initially clean (100) surface of TiN after 2.8 N per nm² have each been replaced by 3 Cl, 0.71 nm² slab cell by r2SCAN+rVV10 (remark: a rebuilt layer, which a real surface needn't reach; from a provisional projection) -> mean ICOHP in the starting surface of the titanium–nitrogen back bonds that remain intact, surface Ti subsequently bonded to 1 added Cl -3.46 eV, post-modification mean ICOHP of surviving back bonds to N at surface Ti bonded to 1 added Cl -3.52 eV
beta-Si3N4(0001) initially bearing 6.0 × 10¹⁴ F/cm² and 6.0 × 10¹⁴ NH/cm², with one N replaced by 3 F at each of 1.3 × 10¹⁴ sites/cm², 1.50 nm² slab cell by r2SCAN+rVV10 (remark: a rebuilt layer, which a real surface needn't reach; from a provisional projection) -> mean ICOHP in the starting surface of the silicon–nitrogen back bonds that remain intact, surface Si subsequently bonded to 1 added F -8.29 eV, post-modification mean ICOHP of surviving back bonds to N at surface Si bonded to 1 added F -8.52 eV